Relaxed structures from a DFT study of these cases:
- HfCl4 adsorbed on a full inhibitor layer of (dimethylamino)trimethylsilane (bound by SiMe3(NMe2) + H* → SiC3H9* + C2H7N; 2.5 per nm²) on α-cristobalite SiO2(101) with 4.9 single silanols per nm²
- the reaction O-H* + HfCl4 → O-HfCl3* + HCl at a full inhibitor layer of (dimethylamino)trimethylsilane (bound by SiMe3(NMe2) + H* → SiC3H9* + C2H7N; 2.5 per nm²) on α-cristobalite SiO2(101) with 4.9 single silanols per nm²
- the reaction O-[C3H9Si]* + HfCl4 → O-HfCl3* + [C3H9Si]Cl at a full inhibitor layer of (dimethylamino)trimethylsilane (bound by SiMe3(NMe2) + H* → SiC3H9* + C2H7N; 2.5 per nm²) on α-cristobalite SiO2(101) with 4.9 single silanols per nm²
- HfCl4 adsorbed on a full inhibitor layer of (dimethylamino)trimethylsilane (bound by SiMe3(NMe2) + H* → SiC3H9* + C2H7N; 2.5 per nm²), less one molecule per cell, on α-cristobalite SiO2(101) with 4.9 single silanols per nm²
- the reaction O-H* + HfCl4 → O-HfCl3* + HCl at a full inhibitor layer of (dimethylamino)trimethylsilane (bound by SiMe3(NMe2) + H* → SiC3H9* + C2H7N; 2.5 per nm²), less one molecule per cell, on α-cristobalite SiO2(101) with 4.9 single silanols per nm²
- the reaction O-[C3H9Si]* + HfCl4 → O-HfCl3* + [C3H9Si]Cl at a full inhibitor layer of (dimethylamino)trimethylsilane (bound by SiMe3(NMe2) + H* → SiC3H9* + C2H7N; 2.5 per nm²), less one molecule per cell, on α-cristobalite SiO2(101) with 4.9 single silanols per nm²

They can include metastable forms and reference structures, such as a clean host or a free molecule. Learned potentials proposed many of the starting structures, and made any amorphous part.

A slab (C12H48O64Si36), relaxed in r2SCAN+rVV10 with the first 40 atoms held:
160
Lattice="12.8567 0 0 -2.0524 12.6918 0 0 0 25" pbc="T T F"
H 7.08 2.814 6
H 3.353 5.987 6
H -0.375 9.16 6
H 8.755 12.333 6
H 1.73 0.184 6.474
H 10.859 3.357 6.474
H 7.132 6.53 6.474
H 3.405 9.703 6.474
O 5.86 1.102 7.332
O 2.133 4.275 7.332
O 11.262 7.448 7.332
O 7.535 10.621 7.332
Si 6.589 2.542 7.355
Si 2.862 5.715 7.355
Si -0.866 8.888 7.355
Si 8.264 12.061 7.355
Si 2.254 0.295 7.843
O 9.267 0.518 7.774
Si 11.383 3.467 7.843
O 5.539 3.691 7.774
Si 7.656 6.64 7.843
O 1.812 6.864 7.774
Si 3.929 9.813 7.843
O 10.941 10.037 7.774
O 0 2.816 7.898
O 9.129 5.989 7.898
O 5.402 9.162 7.898
O 1.675 12.335 7.898
Si 5.232 0.017 8.345
O 2.383 1.84 8.29
Si 1.505 3.19 8.345
O 11.512 5.013 8.29
Si 10.634 6.363 8.345
O 7.785 8.186 8.29
Si 6.907 9.536 8.345
O 4.058 11.358 8.29
O 7.806 2.577 8.414
O 4.078 5.75 8.414
O 0.351 8.923 8.414
O 9.481 12.096 8.414
Si 9.102 1.72 8.847
Si 5.376 4.896 8.842
Si 1.647 8.065 8.841
Si 10.779 11.241 8.842
O 10.409 2.67 8.866
O 6.683 5.845 8.864
O 2.953 9.017 8.866
O -0.771 12.19 8.865
O 5.236 0.619 9.848
O 1.585 3.798 9.842
O 10.685 6.972 9.839
O 6.978 10.124 9.853
O 8.87 1.148 10.336
O 5.15 4.334 10.334
O 1.41 7.464 10.316
O 10.558 10.671 10.332
O 0.208 2.069 11.227
Si 4.687 0.349 11.343
Si 0.978 3.488 11.303
O 9.303 5.259 11.273
Si 10.089 6.671 11.304
O 5.553 8.429 11.25
Si 6.367 9.824 11.317
O 1.856 11.622 11.357
O -0.074 4.659 11.666
O 9.065 7.855 11.691
O 5.349 11.015 11.691
Si 9.454 1.292 11.836
O 3.683 1.532 11.776
Si 5.728 4.497 11.831
Si 1.986 7.607 11.814
Si -1.735 10.831 11.835
O 10.929 0.641 11.896
O 7.187 3.82 11.917
O 3.453 6.94 11.897
O -0.276 10.146 11.941
Si 12.437 1.05 12.312
O 9.568 2.836 12.3
Si 8.702 4.196 12.341
O 5.87 6.044 12.295
Si 4.952 7.38 12.321
O 2.114 9.156 12.257
O -1.606 12.373 12.303
O 5.911 0.343 12.395
O 11.265 6.662 12.412
Si 1.243 10.515 12.356
O 2.113 3.477 12.456
O 7.506 9.763 12.47
O 8.485 0.485 12.836
O 4.711 3.758 12.832
Si -0.265 5.81 12.784
O 0.984 6.836 12.812
Si 8.886 8.994 12.825
O 10.101 10.062 12.819
Si 5.166 12.176 12.803
Si 3.48 2.708 12.874
O 12.47 1.778 13.751
O 4.955 8.071 13.781
O 8.799 4.77 13.855
O 1.332 11.132 13.856
H 8.537 5.68 14.028
H 6.445 1.854 14.276
H -0.385 4.206 14.303
O -0.422 5.167 14.261
O 8.86 8.303 14.283
H 4.84 10.599 14.327
O 5.011 11.544 14.285
O 3.395 2.151 14.377
H -0.878 8.246 14.477
H 0.922 10.637 14.569
H 2.874 5.935 14.801
H -1.24 9.881 15.047
H 9.908 0.455 15.073
H 6.429 3.38 15.144
H 2.186 7.514 15.142
H 10.498 11.669 15.054
C 6.189 2.319 15.228
H 5.969 5.508 15.157
Si 12.2 1.382 15.348
Si 4.656 7.586 15.347
C -1.3 8.823 15.302
H -0.821 12.5 15.304
H 9.868 2.196 15.352
C 2.968 6.813 15.445
C 10.369 1.267 15.64
C -1.861 12.446 15.639
Si 4.411 2.015 15.696
H 10.415 5.893 15.65
H 6.97 6.872 15.663
Si 9.802 8.287 15.664
H 2.59 12.26 15.687
C 6 6.388 15.803
H 6.846 1.89 15.99
H 1.08 3.022 15.97
H -0.686 8.642 16.19
H 3.917 9.805 16.213
C 9.871 6.553 16.329
H 5.677 9.65 16.291
C 4.235 0.298 16.388
C 0.103 2.74 16.369
H -0.519 3.636 16.416
C 4.736 9.108 16.415
H 8.789 10.417 16.44
H 3.833 4.278 16.513
H 8.89 6.115 16.524
H 2.747 6.497 16.469
H 3.192 0.044 16.592
H 10.158 1.093 16.7
H -1.879 12.141 16.688
H 5.932 6.047 16.839
C 8.973 9.433 16.878
C 3.886 3.282 16.959
H 8.01 9.025 17.195
H 4.792 0.22 17.325
H 10.416 6.569 17.277
H 0.25 2.396 17.396
H 2.914 3.059 17.4
H 4.658 8.823 17.468
H 4.62 3.322 17.769
H 9.584 9.573 17.774

A slab (C9Cl3H39HfO64Si35), relaxed in r2SCAN+rVV10 with the first 40 atoms held:
151
Lattice="12.8567 0 0 -2.0524 12.6918 0 0 0 27.5" pbc="T T F"
H 7.08 2.814 6
H 3.353 5.987 6
H -0.375 9.16 6
H 8.755 12.333 6
H 1.73 0.184 6.474
H 10.859 3.357 6.474
H 7.132 6.53 6.474
H 3.405 9.703 6.474
O 5.86 1.102 7.332
O 2.133 4.275 7.332
O 11.262 7.448 7.332
O 7.535 10.621 7.332
Si 6.589 2.542 7.355
Si 2.862 5.715 7.355
Si -0.866 8.888 7.355
Si 8.264 12.061 7.355
Si 2.254 0.295 7.843
O 9.267 0.518 7.773
Si 11.383 3.467 7.843
O 5.539 3.691 7.773
Si 7.656 6.64 7.843
O 1.812 6.864 7.773
Si 3.929 9.813 7.843
O 10.941 10.037 7.773
O 0 2.816 7.898
O 9.129 5.989 7.898
O 5.402 9.162 7.898
O 1.675 12.335 7.898
Si 5.232 0.017 8.345
O 2.383 1.84 8.29
Si 1.505 3.19 8.345
O 11.512 5.013 8.29
Si 10.634 6.363 8.345
O 7.785 8.186 8.29
Si 6.907 9.536 8.345
O 4.058 11.358 8.29
O 7.806 2.577 8.414
O 4.078 5.75 8.414
O 0.351 8.923 8.414
O 9.481 12.096 8.414
Si 5.375 4.899 8.844
Si 1.648 8.064 8.842
Si 10.783 11.243 8.848
Si 9.098 1.714 8.858
O 10.406 2.666 8.868
O 6.686 5.842 8.864
O 2.952 9.02 8.866
O -0.771 12.195 8.863
O 5.223 0.665 9.821
O 1.573 3.792 9.84
O 7.023 10.147 9.838
O 10.644 6.95 9.853
O 8.848 1.129 10.349
O 5.127 4.377 10.346
O 1.425 7.468 10.322
O 10.613 10.686 10.352
O 5.584 8.397 11.132
O 0.086 2.135 11.227
Si 4.603 0.403 11.281
Si 0.915 3.523 11.286
Si 10.072 6.68 11.339
Si 6.374 9.803 11.27
O 1.775 11.674 11.276
O 9.297 5.257 11.363
O -0.087 4.744 11.609
O 5.317 10.985 11.6
O 3.615 1.59 11.708
O 9.065 7.875 11.743
Si 1.98 7.646 11.827
Si 9.375 1.247 11.878
O 7.131 3.847 11.929
Si 5.679 4.538 11.853
Si -1.758 10.901 11.879
O 10.861 0.636 11.977
O 3.46 7.019 11.951
O -0.295 10.247 12.11
O 2.094 9.212 12.217
O 5.836 0.364 12.326
Si 12.367 1.111 12.342
O 5.838 6.078 12.347
Si 4.976 7.445 12.297
O -1.645 12.454 12.305
O 9.447 2.785 12.354
O 2.038 3.498 12.449
Si 8.642 4.185 12.392
O 11.268 6.705 12.426
Si 1.259 10.585 12.351
O 7.457 9.745 12.472
Si 5.044 12.132 12.69
Si 3.411 2.736 12.842
O 4.644 3.784 12.824
Si -0.262 5.848 12.779
O 0.987 6.877 12.83
O 10.039 10.141 12.818
O 8.397 0.373 12.853
Si 8.868 9.029 12.869
O 5.056 8.295 13.675
O 12.426 1.863 13.765
O 1.611 11.242 13.812
O 8.709 4.704 13.921
H 8.501 5.617 14.139
O 4.511 11.311 14.054
H 3.532 11.402 14.115
H -0.32 4.18 14.233
O -0.415 5.138 14.222
H -0.917 8.386 14.198
O 3.337 2.109 14.313
O 8.856 8.395 14.348
H 6.41 2.542 14.549
H 1.461 10.694 14.593
H 9.724 0.9 15.049
H -1.159 9.862 15.138
H 10.202 11.747 15.109
H 6.234 0.921 15.243
C -1.226 8.772 15.169
Hf 5.177 9.409 15.238
Si 12.111 1.507 15.372
C 6.031 1.982 15.406
H 9.919 2.626 15.383
H 10.373 5.778 15.449
H -1.058 12.467 15.37
C 10.28 1.627 15.643
H 4.41 4.766 15.567
Cl 6.974 10.886 15.594
Si 4.222 2.311 15.718
Si 9.909 8.228 15.655
C 10.75 12.502 15.68
H -0.518 8.409 15.92
H 1.152 2.96 15.995
C 9.909 6.445 16.175
Cl 3.053 9.75 16.239
H 6.616 2.287 16.278
C 3.995 4.065 16.297
C 0.145 2.79 16.383
H -0.378 3.749 16.403
H 2.945 4.323 16.445
H 8.9 6.087 16.398
H 3.705 0.049 16.548
H 10.032 1.444 16.692
Cl 5.879 7.745 16.728
H 10.7 12.226 16.736
C 3.559 1.063 16.927
H 9.355 10.302 16.929
H 2.494 1.2 17.12
H 10.486 6.369 17.101
C 9.372 9.232 17.122
H 4.515 4.238 17.242
H 0.239 2.452 17.418
H 8.388 8.936 17.489
H 4.085 1.135 17.882
H 10.099 9.047 17.92

A slab (C9Cl4H40HfO64Si35), relaxed in r2SCAN+rVV10 with the first 40 atoms held:
153
Lattice="12.8567 0 0 -2.0524 12.6918 0 0 0 25" pbc="T T F"
H 7.08 2.814 6
H 3.353 5.987 6
H -0.375 9.16 6
H 8.755 12.333 6
H 1.73 0.184 6.474
H 10.859 3.357 6.474
H 7.132 6.53 6.474
H 3.405 9.703 6.474
O 5.86 1.102 7.332
O 2.133 4.275 7.332
O 11.262 7.448 7.332
O 7.535 10.621 7.332
Si 6.589 2.542 7.355
Si 2.862 5.715 7.355
Si -0.866 8.888 7.355
Si 8.264 12.061 7.355
Si 2.254 0.295 7.843
O 9.267 0.518 7.774
Si 11.383 3.467 7.843
O 5.539 3.691 7.774
Si 7.656 6.64 7.843
O 1.812 6.864 7.774
Si 3.929 9.813 7.843
O 10.941 10.037 7.774
O 0 2.816 7.898
O 9.129 5.989 7.898
O 5.402 9.162 7.898
O 1.675 12.335 7.898
Si 5.232 0.017 8.345
O 2.383 1.84 8.29
Si 1.505 3.19 8.345
O 11.512 5.013 8.29
Si 10.634 6.363 8.345
O 7.785 8.186 8.29
Si 6.907 9.536 8.345
O 4.058 11.358 8.29
O 7.806 2.577 8.414
O 4.078 5.75 8.414
O 0.351 8.923 8.414
O 9.481 12.096 8.414
Si 9.103 1.722 8.848
Si 5.379 4.897 8.845
Si 1.645 8.065 8.843
Si 10.777 11.239 8.843
O 10.411 2.67 8.864
O 6.683 5.85 8.863
O 2.953 9.015 8.866
O -0.772 12.187 8.867
O 10.713 7.006 9.815
O 5.232 0.613 9.851
O 1.562 3.789 9.85
O 6.961 10.107 9.864
O 8.872 1.172 10.347
O 5.197 4.334 10.342
O 1.392 7.465 10.316
O 10.536 10.657 10.327
O 9.31 5.212 11.126
O 0.214 2.036 11.237
Si 10.062 6.639 11.231
Si 4.677 0.338 11.348
Si 0.961 3.469 11.317
O 5.469 8.461 11.269
Si 6.328 9.825 11.323
O 1.864 11.6 11.353
O 8.991 7.796 11.592
O -0.103 4.628 11.695
O 5.373 11.056 11.711
Si 9.454 1.319 11.849
O 3.668 1.521 11.779
Si 1.943 7.593 11.825
Si 11.103 10.795 11.831
O 10.918 0.652 11.915
Si 5.722 4.53 11.856
O 3.408 6.923 11.917
O -0.289 10.133 11.916
O 7.198 3.896 12.027
Si 12.435 1.028 12.332
O 9.583 2.869 12.309
Si 8.742 4.243 12.302
O 5.836 6.082 12.3
Si 4.893 7.399 12.346
O 2.075 9.136 12.284
O -1.648 12.326 12.32
O 5.897 0.349 12.405
O 11.196 6.644 12.373
Si 1.223 10.511 12.36
O 2.101 3.467 12.467
O 7.477 9.701 12.474
Si 8.863 8.931 12.722
O 4.692 3.767 12.817
Si -0.338 5.807 12.778
O 0.935 6.796 12.801
O 10.076 9.978 12.791
Si 5.166 12.211 12.827
O 8.466 0.543 12.853
Si 3.474 2.701 12.877
O 8.897 5.056 13.718
O 12.506 1.742 13.766
O 4.894 8.077 13.807
O 1.298 11.157 13.842
H 8.784 7.126 14.078
H 9.719 4.932 14.212
O -0.693 5.214 14.246
O 8.94 8.089 14.172
H 6.506 2.021 14.258
O 5.037 11.595 14.313
O 3.414 2.156 14.384
H 4.798 10.669 14.402
H 0.787 10.741 14.544
H -0.104 4.559 14.633
H 3.033 5.708 14.702
H 2.083 7.168 14.986
H 10.03 0.411 15.103
H 6.334 3.552 15.11
Cl -0.818 8.794 15.065
H 10.844 11.705 15.086
C 6.204 2.472 15.203
C 2.94 6.593 15.339
H 1.465 0 15.416
Si 12.302 1.381 15.377
H 6.235 5.857 15.352
Si 4.495 7.616 15.365
H 9.96 2.135 15.474
H 2.74 12.274 15.545
C 10.483 1.201 15.705
Si 4.46 2.016 15.686
C -1.63 12.524 15.701
H 1.089 3.158 15.898
H 3.397 9.776 15.928
H 6.893 2.116 15.975
C 5.935 6.657 16.033
Cl 8.323 10.299 16.048
H 6.795 7.316 16.164
Hf 9.978 8.632 16.17
C 4.417 0.268 16.305
C 0.146 2.818 16.337
C 4.211 9.172 16.341
H -0.552 3.657 16.402
H 2.709 6.255 16.353
H 5.108 9.794 16.406
H 3.805 4.208 16.634
H 1.359 12.644 16.594
Cl 9.5 6.402 16.671
H -1.667 12.211 16.746
H 10.291 0.962 16.754
C 3.883 3.188 17.015
H 5.718 6.206 17.004
H 5.06 0.18 17.185
H 0.365 2.52 17.366
H 2.916 2.905 17.433
H 3.925 8.914 17.364
H 4.609 3.196 17.833
Cl 10.734 9.246 18.285

A slab (C9Cl4H40HfO64Si35), relaxed in r2SCAN+rVV10 with the first 40 atoms held:
153
Lattice="12.8567 0 0 -2.0524 12.6918 0 0 0 25" pbc="T T F"
H 7.08 2.814 6
H 3.353 5.987 6
H -0.375 9.16 6
H 8.755 12.333 6
H 1.73 0.184 6.474
H 10.859 3.357 6.474
H 7.132 6.53 6.474
H 3.405 9.703 6.474
O 5.86 1.102 7.332
O 2.133 4.275 7.332
O 11.262 7.448 7.332
O 7.535 10.621 7.332
Si 6.589 2.542 7.355
Si 2.862 5.715 7.355
Si -0.866 8.888 7.355
Si 8.264 12.061 7.355
Si 2.254 0.295 7.843
O 9.267 0.518 7.774
Si 11.383 3.467 7.843
O 5.539 3.691 7.774
Si 7.656 6.64 7.843
O 1.812 6.864 7.774
Si 3.929 9.813 7.843
O 10.941 10.037 7.774
O 0 2.816 7.898
O 9.129 5.989 7.898
O 5.402 9.162 7.898
O 1.675 12.335 7.898
Si 5.232 0.017 8.345
O 2.383 1.84 8.29
Si 1.505 3.19 8.345
O 11.512 5.013 8.29
Si 10.634 6.363 8.345
O 7.785 8.186 8.29
Si 6.907 9.536 8.345
O 4.058 11.358 8.29
O 7.806 2.577 8.414
O 4.078 5.75 8.414
O 0.351 8.923 8.414
O 9.481 12.096 8.414
Si 9.105 1.724 8.845
Si 5.379 4.895 8.843
Si 1.644 8.064 8.845
Si 10.777 11.239 8.846
O 10.411 2.672 8.864
O 6.681 5.85 8.864
O 2.954 9.013 8.866
O -0.772 12.187 8.866
O 10.708 7.021 9.809
O 5.247 0.608 9.859
O 1.555 3.788 9.851
O 6.96 10.103 9.86
O 8.884 1.175 10.345
O 5.194 4.309 10.33
O 1.39 7.471 10.322
O 10.53 10.669 10.335
O 9.317 5.23 11.121
Si 10.059 6.663 11.228
Si 4.654 0.322 11.34
O 0.203 2.056 11.262
Si 0.961 3.485 11.324
O 5.459 8.478 11.302
Si 6.314 9.844 11.316
O 1.833 11.591 11.299
O 8.977 7.811 11.591
O -0.084 4.662 11.702
O 5.381 11.104 11.663
Si 9.458 1.335 11.846
O 3.652 1.509 11.775
Si 5.729 4.51 11.84
Si 1.947 7.612 11.829
Si 11.094 10.802 11.843
O 10.914 0.659 11.947
O 3.407 6.931 11.921
O -0.3 10.14 11.917
O 7.211 3.887 12.008
O 9.597 2.886 12.3
Si 8.748 4.256 12.291
O 5.838 6.066 12.255
O 2.09 9.159 12.27
Si 1.211 10.518 12.347
O -1.657 12.333 12.334
Si 12.434 1.039 12.358
O 11.201 6.679 12.363
Si 4.899 7.382 12.356
O 5.833 0.297 12.458
O 2.114 3.48 12.462
O 7.468 9.748 12.463
Si 8.838 8.952 12.716
O 8.442 0.574 12.837
O 4.716 3.729 12.807
Si -0.336 5.842 12.781
O 0.94 6.832 12.826
O 10.07 9.973 12.796
Si 5.157 12.223 12.807
Si 3.474 2.694 12.872
O 8.891 5.072 13.706
O 12.512 1.759 13.788
O 4.931 7.986 13.842
O 1.15 11.124 13.84
H 8.727 7.132 14.055
H 9.714 4.965 14.203
O -0.713 5.249 14.242
O 8.829 8.1 14.163
O 4.988 11.556 14.274
O 3.398 2.144 14.378
H 2.627 5.97 14.445
H 1.935 11.181 14.391
H 6.522 2.273 14.518
H -0.133 4.593 14.642
H 5.763 11.136 14.663
H 9.955 0.576 15.046
H 4.079 5.166 15.053
H 2.183 8.955 15.081
C 3.383 5.989 15.232
H 10.814 11.792 15.209
H 6.039 3.777 15.302
Si 4.255 7.633 15.326
Si 12.244 1.474 15.405
H 9.921 2.301 15.414
C 6.059 2.691 15.415
Cl -1.059 8.875 15.353
H 3.157 12.343 15.387
H 1.39 0.082 15.663
C 10.406 1.353 15.666
Si 4.372 1.955 15.721
H 3.512 9.956 15.699
C 3.043 8.971 15.755
Cl 8.151 10.489 15.764
C -1.73 12.625 15.843
H 1.001 3.291 15.927
C 4.564 0.147 16.113
H 2.874 5.802 16.181
Hf 9.658 8.691 16.206
H 1.551 12.324 16.18
H 6.71 2.456 16.262
C 0.049 2.946 16.342
H 6.386 6.809 16.254
H 12.194 3.775 16.373
C 5.649 7.56 16.548
H 6.158 8.524 16.623
H 10.168 1.122 16.707
Cl 9.221 6.431 16.66
H 2.662 8.837 16.771
H -1.872 12.326 16.885
H 3.277 3.79 17.026
H 5.058 0.046 17.084
C 3.552 2.749 17.19
H 0.244 2.674 17.383
H 2.653 2.201 17.477
H 5.29 7.296 17.546
H 4.24 2.715 18.039
Cl 10.033 9.337 18.413

A slab (C9H40O64Si35), relaxed in r2SCAN+rVV10 with the first 40 atoms held:
148
Lattice="12.8567 0 0 -2.0524 12.6918 0 0 0 25" pbc="T T F"
H 7.08 2.814 6
H 3.353 5.987 6
H -0.375 9.16 6
H 8.755 12.333 6
H 1.73 0.184 6.474
H 10.859 3.357 6.474
H 7.132 6.53 6.474
H 3.405 9.703 6.474
O 5.86 1.102 7.332
O 2.133 4.275 7.332
O 11.262 7.448 7.332
O 7.535 10.621 7.332
Si 6.589 2.542 7.355
Si 2.862 5.715 7.355
Si -0.866 8.888 7.355
Si 8.264 12.061 7.355
Si 2.254 0.295 7.843
O 9.267 0.518 7.774
Si 11.383 3.467 7.843
O 5.539 3.691 7.774
Si 7.656 6.64 7.843
O 1.812 6.864 7.774
Si 3.929 9.813 7.843
O 10.941 10.037 7.774
O 0 2.816 7.898
O 9.129 5.989 7.898
O 5.402 9.162 7.898
O 1.675 12.335 7.898
Si 5.232 0.017 8.345
O 2.383 1.84 8.29
Si 1.505 3.19 8.345
O 11.512 5.013 8.29
Si 10.634 6.363 8.345
O 7.785 8.186 8.29
Si 6.907 9.536 8.345
O 4.058 11.358 8.29
O 7.806 2.577 8.414
O 4.078 5.75 8.414
O 0.351 8.923 8.414
O 9.481 12.096 8.414
Si 9.102 1.72 8.844
Si 5.382 4.896 8.846
Si 1.647 8.065 8.843
Si 10.776 11.237 8.845
O 10.41 2.67 8.865
O 6.682 5.852 8.863
O 2.953 9.016 8.867
O -0.773 12.188 8.867
O 5.237 0.624 9.848
O 10.677 7.004 9.823
O 6.958 10.153 9.835
O 1.572 3.786 9.851
O 8.865 1.149 10.332
O 5.219 4.33 10.346
O 1.411 7.471 10.324
O 10.544 10.646 10.327
O 9.303 5.261 11.213
Si 4.672 0.361 11.34
O 0.182 2.074 11.252
Si 0.958 3.491 11.315
Si 10.049 6.696 11.27
O 5.527 8.488 11.266
Si 6.344 9.883 11.299
O 1.847 11.628 11.338
O -0.08 4.677 11.674
O 9.005 7.861 11.656
O 5.331 11.082 11.662
Si 9.451 1.307 11.829
O 3.666 1.551 11.764
Si 1.97 7.62 11.83
Si 11.101 10.796 11.835
O 10.912 0.63 11.901
Si 5.738 4.536 11.863
O 3.444 6.973 11.934
O -0.286 10.134 11.936
O 7.204 3.895 12.078
Si 12.425 1.021 12.315
O 9.598 2.86 12.258
Si 8.756 4.235 12.347
O 5.856 6.092 12.288
Si 4.945 7.428 12.336
O 2.094 9.168 12.275
Si 1.226 10.532 12.346
O -1.623 12.344 12.275
O 5.878 0.371 12.414
O 11.227 6.698 12.377
O 7.514 9.861 12.412
O 2.089 3.479 12.476
O 8.455 0.546 12.842
O 4.684 3.793 12.82
Si -0.317 5.845 12.765
O 0.965 6.829 12.822
Si 8.834 9.005 12.795
O 10.1 10.013 12.831
Si 5.151 12.218 12.8
Si 3.472 2.721 12.87
O 12.482 1.689 13.777
O 8.931 4.926 13.816
O 4.987 8.105 13.802
O 1.318 11.187 13.827
H 9.834 4.962 14.159
O -0.666 5.214 14.225
H 6.509 2.046 14.267
H 8.51 7.388 14.284
O 8.694 8.332 14.26
H 4.841 10.616 14.311
O 5.022 11.56 14.273
O 3.414 2.16 14.375
H -0.131 4.472 14.523
H 0.834 10.788 14.553
H 3.268 5.648 14.742
H 2.298 7.099 14.983
H 10.118 0.068 15.083
H 6.309 3.565 15.131
H 10.872 11.536 15.112
C 6.193 2.483 15.215
H 6.487 5.887 15.217
H -0.563 12.586 15.248
Si 12.297 1.225 15.361
H 9.89 1.779 15.435
C 3.157 6.542 15.363
Si 4.697 7.59 15.362
H 2.787 12.26 15.515
C -1.568 12.4 15.637
C 10.496 0.902 15.681
Si 4.454 1.998 15.675
H 6.883 2.131 15.988
H 1.028 3.004 15.99
C 6.179 6.635 15.953
H 3.582 9.707 16.041
H 7.024 7.305 16.126
C 4.428 0.239 16.269
C 0.063 2.659 16.374
H 12.218 3.497 16.375
H 2.915 6.22 16.379
C 4.432 9.116 16.392
H 5.313 9.763 16.403
H 1.366 12.6 16.524
H 10.319 0.66 16.733
H 3.777 4.153 16.696
H -1.492 12.147 16.697
H 5.968 6.111 16.888
C 3.856 3.12 17.038
H 5.045 0.157 17.168
H 0.214 2.372 17.418
H 2.885 2.818 17.435
H 4.223 8.834 17.427
H 4.573 3.1 17.864

A slab (C9H40O64Si35), relaxed in r2SCAN+rVV10 with the first 40 atoms held:
148
Lattice="12.8567 0 0 -2.0524 12.6918 0 0 0 25" pbc="T T F"
H 7.08 2.814 6
H 3.353 5.987 6
H -0.375 9.16 6
H 8.755 12.333 6
H 1.73 0.184 6.474
H 10.859 3.357 6.474
H 7.132 6.53 6.474
H 3.405 9.703 6.474
O 5.86 1.102 7.332
O 2.133 4.275 7.332
O 11.262 7.448 7.332
O 7.535 10.621 7.332
Si 6.589 2.542 7.355
Si 2.862 5.715 7.355
Si -0.866 8.888 7.355
Si 8.264 12.061 7.355
Si 2.254 0.295 7.843
O 9.267 0.518 7.774
Si 11.383 3.467 7.843
O 5.539 3.691 7.774
Si 7.656 6.64 7.843
O 1.812 6.864 7.774
Si 3.929 9.813 7.843
O 10.941 10.037 7.774
O 0 2.816 7.898
O 9.129 5.989 7.898
O 5.402 9.162 7.898
O 1.675 12.335 7.898
Si 5.232 0.017 8.345
O 2.383 1.84 8.29
Si 1.505 3.19 8.345
O 11.512 5.013 8.29
Si 10.634 6.363 8.345
O 7.785 8.186 8.29
Si 6.907 9.536 8.345
O 4.058 11.358 8.29
O 7.806 2.577 8.414
O 4.078 5.75 8.414
O 0.351 8.923 8.414
O 9.481 12.096 8.414
Si 9.101 1.72 8.844
Si 5.379 4.895 8.845
Si 10.777 11.239 8.844
O 10.408 2.67 8.866
O 6.682 5.848 8.864
Si 1.648 8.066 8.85
O 2.954 9.017 8.865
O -0.773 12.189 8.866
O 5.284 0.633 9.835
O 10.667 7.001 9.825
O 6.964 10.154 9.835
O 1.537 3.775 9.858
O 8.861 1.143 10.329
O 5.192 4.321 10.341
O 1.428 7.5 10.345
O 10.549 10.659 10.332
O 9.316 5.249 11.234
Si 4.694 0.349 11.306
O 0.176 2.078 11.32
Si 0.955 3.495 11.345
Si 10.071 6.681 11.283
O 5.576 8.447 11.252
Si 6.358 9.86 11.298
O 1.863 11.622 11.285
O 3.671 1.536 11.686
O -0.066 4.685 11.732
O 9.004 7.826 11.689
O 5.326 11.039 11.676
Si 9.452 1.279 11.825
Si 5.741 4.497 11.85
Si -1.721 10.801 11.829
O 10.911 0.598 11.885
O 3.467 6.99 11.942
Si 1.993 7.643 11.854
O -0.247 10.158 11.9
O 7.212 3.851 12.01
O 9.598 2.828 12.274
Si 8.756 4.2 12.336
O 5.863 6.048 12.292
Si 4.979 7.405 12.334
O 2.121 9.189 12.316
Si 1.257 10.554 12.344
O -1.612 12.341 12.307
O 5.875 0.352 12.407
Si 12.408 1.005 12.355
O 11.258 6.703 12.372
O 7.535 9.845 12.41
O 2.134 3.473 12.456
O 8.457 0.507 12.832
Si 3.49 2.674 12.825
O 4.723 3.727 12.833
Si -0.282 5.869 12.819
O 1.002 6.846 12.846
Si 8.864 9.007 12.784
O 10.151 9.981 12.816
Si 5.143 12.192 12.798
O 12.401 1.628 13.832
O 8.993 4.804 13.833
O 5.06 8.094 13.791
O 1.333 11.139 13.856
H 8.624 5.67 14.039
H 1.101 12.061 14.006
O 3.435 1.966 14.271
O -0.491 5.309 14.324
O 8.707 8.318 14.255
H 4.84 10.593 14.309
O 5.001 11.541 14.273
H 11.503 4.917 14.494
H 6.399 2.792 14.62
H 2.855 6.197 14.906
H 9.29 8.655 14.939
H 9.156 11.647 14.901
H 9.417 1.353 15.001
H 5.997 5.399 15.049
H 6.528 1.113 15.165
H 2.416 7.845 15.338
Si 11.873 1.283 15.368
C 6.126 2.096 15.415
H 10.033 2.964 15.353
Si 4.863 7.595 15.372
H 10.851 11.709 15.398
C 10.139 1.907 15.605
H 7.118 6.666 15.579
C 3.105 7.028 15.571
C 9.858 12.123 15.592
Si 4.289 2.011 15.708
C 6.113 6.257 15.716
H 3.992 4.419 16.11
H 2.264 12.261 16.074
H 6.17 9.532 16.195
H 1.212 1.797 16.332
H 6.628 2.428 16.329
H 0.186 3.228 16.308
C 5.211 9.072 16.448
H 4.437 9.839 16.376
C 0.196 2.153 16.505
C 3.895 0.427 16.604
H 2.901 6.702 16.594
H 9.565 11.845 16.608
H 2.823 0.256 16.728
H 9.847 1.787 16.653
C 3.735 3.512 16.658
H 6.035 5.891 16.743
H 2.659 3.524 16.834
H 5.259 8.763 17.496
H 4.341 0.444 17.601
H -0.048 1.992 17.558
H 4.239 3.56 17.627
